Calculated properties

According to r2SCAN+rVV10, the reaction Hf(NMe2)4 → C8H23HfN4* + H* (by C-H scission; Hf(NMe2)4 = tetrakis(dimethylamido)hafnium) at a full inhibitor layer of HCOOH (bound by HCOOH → CHO2* + ½ H2; 7.4 per nm²) on bare W(110) (1.48 nm² cell) (remark: the inhibitors move aside, over an unknown barrier) has a transition-state Bader charge of the reacting W atom of 0.15 e, a transition-state Bader charge of the reacting C atom of 0.56 e and a transition-state Bader charge of the reacting H atom of -0.20 e.